Calculated properties

Task: estimate the PBE+SOC result for rhombohedral SnTiC₂ (R3̄m, rhombohedral).
Answer: calculated energy band gap 0.00 eV

Q: What does revPBE give for orthorhombic MgZnF₄ (Cmmm, orthorhombic) (-0.75% biaxial strain in the (001) plane)?
A: The V/N is 12.1 Å³ per atom.